Simulation summary

When NbRhPtAg (space group #119) is calculated with r2SCAN+SOC, the density of states within about 0.2 eV of the Fermi energy is 0.413 states/eV per atom and the ⟨v$_{F}$⟩ is 5.615 10⁵ m/s.
We ran HSE12s on SrPtGa3 (space group I4mm) and found that its density of states within about 0.2 eV of the Fermi energy is 0.343 states/eV per atom.
We ran rev-vdW-DF2 on Zr$_{3}$Se$_{4}$Te$_{2}$ (space group #164) and found that its density of states within about 0.2 eV of the Fermi energy is 0.206 states/eV per atom.
When WV$_{2}$TaC$_{4}$ (space group #160) is calculated with DFT (r2SCAN), the density of states within about 0.2 eV of the Fermi energy is 0.408 states/eV per atom.
When CaCu4Zn2 (space group I4/mmm) is calculated with HISS, the density of states within about 0.2 eV of the Fermi energy is 0.241 states/eV per atom.
When ZrRhPt (space group #194) (constrained to the TiRhPt lattice) is calculated with hybrid DFT (HSE06), the density of states within about 0.2 eV of the Fermi energy is 0.404 states/eV per atom.
We ran r2SCAN+SOC on Au2HgSnTe4 (space group I-42m, no. 121) and found that its density of states within about 0.2 eV of the Fermi energy is 0.104 states/eV per atom.
When CaYPt$_{4}$In$_{2}$ (space group #187) is calculated with optB88-vdW, the density of states within about 0.2 eV of the Fermi energy is 0.387 states/eV per atom.
When MgCo$_{5}$ (space group #189) is calculated with DFT (PBEsol), the density of states within about 0.2 eV of the Fermi energy is 0.979 states/eV per atom, the spin polarisation of the electronic states near the Fermi level is -63.92 %, the Hill shear modulus is 64.92 GPa, the aggregate Young's modulus Y (VRH) is 170.3 GPa, the C11 is 198.4 GPa and the C12 is 94.43 GPa.
We ran DFT (LDA) on IrCo$_{2}$Si$_{3}$ (space group #123) and found that its density of states within about 0.2 eV of the Fermi energy is 0.658 states/eV per atom.
We ran hybrid DFT (HSE06) on MoPt2-type CrNi$_{2}$ and found that its density of states within about 0.2 eV of the Fermi energy is 0.538 states/eV per atom and its ⟨v$_{F}$⟩ is 4.721 10⁵ m/s.
When CuHfSn (space group #186) (constrained to the CuTiSn lattice) is calculated with TM, the density of states within about 0.2 eV of the Fermi energy is 0.309 states/eV per atom.